Simulation summary

monoclinic PTO in P2_1/c | HSE06 | calculated least direct gap: 3.23 eV | calculated band gap with spin-orbit coupling: 2.89 eV | calculated least direct gap with spin-orbit coupling: 2.97 eV
orthorhombic AuCa2P in Amm2 | r2SCAN | energy of formation: -1.06 eV/atom
La2(C4O4)(SO4)2·4H2O in P21/c | r2SCAN+rVV10 | elastic constant (C46): -5.8 GPa
monoclinic MoHfAs4 in Cm | r2SCAN | electrons per atom (filled shells, Hf 5d): 3.1 | band centre from the Fermi level (filled shells, Hf 5d): -2.99 eV | electrons per atom (filled shells, Mo 4d): 5.3 | band centre from the Fermi level (filled shells, Mo 4d): -2.94 eV | electrons per atom (filled shells, As 4s): 1.6 | band centre from the Fermi level (filled shells, As 4s): -11.18 eV